HSE06 predicts that scandium replacing calcium (ScCa) in cubic Ca<sub>2</sub>RuH<sub>6</sub> (calcium ruthenium hydride) (Fm-3m, #225) (1 out of 8) has a computed maximum bandgap in the neighbourhood of the Fermi energy of 3.634 eV and a computed HOMO-LUMO gap of 0.000 eV.